Computed values

According to HSE, a Ga–Mn defect pair (Ga$_{\mathrm{Si}}$–Mn$_{\mathrm{i}}$) in diamond cubic silicon (Fd$\bar{3}$m) (charge 0, spin 2, about Cs symmetry, nucleus: Si with 4 Si at 2.33 to 2.36 Å, 4.82 Å from the atom with the most spin, mean of 2 alike) (remark: the isotropic part lacks core polarization) has an isotropic hyperfine interaction with the ²⁹Si nucleus of -4.74 MHz and an anisotropic HF interaction constant b for ²⁹Si (defined by A∥ = a + 2b) of -0.83 MHz.

According to PBEsol on HSE06 geometries, interstitial Ru in 4H-SiC (P63mc) (4H polytype, charge +1, spin 1/2, about Cs symmetry, nucleus: Si with 4 C at 1.86 to 1.93 Å and 1 Ru at 2.63 Å, 2.63 Å from the atom with the most spin) (remark: the isotropic part lacks core polarization) has an isotropic hyperfine interaction with the ²⁹Si nucleus of -47.3 MHz and an anisotropic HF interaction constant b for ²⁹Si (defined by A∥ = a + 2b) of -1.43 MHz.

At the DD-PBE0 on HSE06 geometries level, C on Si's site next to Ti on Si's site in beta-Si3N4 (P63/m) (charge -1, spin 1/2, about Cs symmetry, nucleus: Si with 4 N at 1.71 to 1.73 Å, 3.15 Å from the atom with the most spin) (remark: the isotropic part lacks core polarization) shows an isotropic hyperfine interaction with the ²⁹Si nucleus of -7.61 MHz and an anisotropic HF interaction constant b for ²⁹Si (defined by A∥ = a + 2b) of -0.76 MHz.